[hybrid DFT (HSE06)] GaY₂Se (space group No. 63) (remark: without scattering by electrons; metallic, and in good metals electrons carry most of the heat; the lattice part leaves out scattering by electrons, so may be too high): a-axis lattice thermal conductivity at room temperature (BTE, HSE06) = 12.99 W/(m K), b-axis lattice thermal conductivity at room temperature (HSE06, phonon BTE) = 6.16 W/(m K), κL along c at room temperature (HSE06, phonon BTE) = 14.10 W/(m K), mean phonon thermal conductivity κph at room temperature for isotopically pure material (Boltzmann transport, HSE06) = 11.40 W/(m K), highest principal lattice thermal conductivity at room temperature from the Peierls–Boltzmann equation with the HSE06 hybrid functional = 14.10 W/(m K)
[hybrid DFT (HSE06)] chalcopyrite InLiTe₂ (space group No. 122): a-axis lattice thermal conductivity at room temperature (BTE, HSE06) = 4.93 W/(m K), b-axis lattice thermal conductivity at room temperature (HSE06, phonon BTE) = 4.93 W/(m K), κL along c at room temperature (HSE06, phonon BTE) = 6.95 W/(m K), HSE06 BTE mean free path Λ50 at 50% thermal conductivity accumulation at room temperature = 150.2 nm, mean phonon thermal conductivity κph at room temperature for isotopically pure material (Boltzmann transport, HSE06) = 5.71 W/(m K), 4ph share of the total scattering rate of heat-carrying phonons at room temperature (HSE06 phonon BTE) = 22.4 %
[hybrid DFT (HSE06)] fluoborite (Mg₃BO₃F₃): a-axis lattice thermal conductivity at room temperature (BTE, HSE06) = 7.47 W/(m K), b-axis lattice thermal conductivity at room temperature (HSE06, phonon BTE) = 7.47 W/(m K), κL along c at room temperature (HSE06, phonon BTE) = 18.68 W/(m K), HSE06 BTE mean free path Λ50 at 50% thermal conductivity accumulation at room temperature = 19.6 nm, mean phonon thermal conductivity κph at room temperature for isotopically pure material (Boltzmann transport, HSE06) = 11.52 W/(m K), 4ph share of the total scattering rate of heat-carrying phonons at room temperature (HSE06 phonon BTE) = 6.1 %
[hybrid DFT (HSE06)] Lu₂GeO₅ (space group No. 15): a-axis lattice thermal conductivity at room temperature (BTE, HSE06) = 3.70 W/(m K), b-axis lattice thermal conductivity at room temperature (HSE06, phonon BTE) = 3.08 W/(m K), κL along c at room temperature (HSE06, phonon BTE) = 2.98 W/(m K), HSE06 BTE mean free path Λ50 at 50% thermal conductivity accumulation at room temperature = 46.3 nm, mean phonon thermal conductivity κph at room temperature for isotopically pure material (Boltzmann transport, HSE06) = 3.15 W/(m K), 4ph share of the total scattering rate of heat-carrying phonons at room temperature (HSE06 phonon BTE) = 5.7 %
[hybrid DFT (HSE06)] MnSiO3 (space group C2/c) (remark: without scattering by spins): a-axis lattice thermal conductivity at room temperature (BTE, HSE06) = 1.82 W/(m K), b-axis lattice thermal conductivity at room temperature (HSE06, phonon BTE) = 1.69 W/(m K), κL along c at room temperature (HSE06, phonon BTE) = 4.77 W/(m K), mean phonon thermal conductivity κph at room temperature for isotopically pure material (Boltzmann transport, HSE06) = 2.80 W/(m K), highest principal lattice thermal conductivity at room temperature from the Peierls–Boltzmann equation with the HSE06 hybrid functional = 4.91 W/(m K)
[hybrid DFT (HSE06)] VMg₄O₅ (space group No. 87) (remark: without scattering by spins): a-axis lattice thermal conductivity at room temperature (BTE, HSE06) = 31.92 W/(m K), b-axis lattice thermal conductivity at room temperature (HSE06, phonon BTE) = 31.92 W/(m K), κL along c at room temperature (HSE06, phonon BTE) = 33.04 W/(m K), mean phonon thermal conductivity κph at room temperature for isotopically pure material (Boltzmann transport, HSE06) = 33.81 W/(m K), highest principal lattice thermal conductivity at room temperature from the Peierls–Boltzmann equation with the HSE06 hybrid functional = 33.04 W/(m K)
[hybrid DFT (HSE06)] Li4SrP2 (space group R-3m): a-axis lattice thermal conductivity at room temperature (BTE, HSE06) = 4.34 W/(m K), b-axis lattice thermal conductivity at room temperature (HSE06, phonon BTE) = 4.34 W/(m K), κL along c at room temperature (HSE06, phonon BTE) = 2.96 W/(m K), HSE06 BTE mean free path Λ50 at 50% thermal conductivity accumulation at room temperature = 23.6 nm, mean phonon thermal conductivity κph at room temperature for isotopically pure material (Boltzmann transport, HSE06) = 3.94 W/(m K), 4ph share of the total scattering rate of heat-carrying phonons at room temperature (HSE06 phonon BTE) = 6.5 %
[hybrid DFT (HSE06)] La2BeO4 (space group Pnma): a-axis lattice thermal conductivity at room temperature (BTE, HSE06) = 2.98 W/(m K), b-axis lattice thermal conductivity at room temperature (HSE06, phonon BTE) = 5.66 W/(m K), κL along c at room temperature (HSE06, phonon BTE) = 3.14 W/(m K), HSE06 BTE mean free path Λ50 at 50% thermal conductivity accumulation at room temperature = 49.4 nm, mean phonon thermal conductivity κph at room temperature for isotopically pure material (Boltzmann transport, HSE06) = 3.93 W/(m K), 4ph share of the total scattering rate of heat-carrying phonons at room temperature (HSE06 phonon BTE) = 6.0 %